Simulation summary

formula; symmetry; theory; result
GaClF2; C2/m; r2SCAN+rVV10; calculated band gap 4.51 eV
CsKZnBe₂Te₄; C2/m; r2SCAN+rVV10; "mass density 4.68 g/cm³; E_hull (compound itself excluded from the hull) 32 meV atom⁻¹; E_coh 3.11 eV/atom"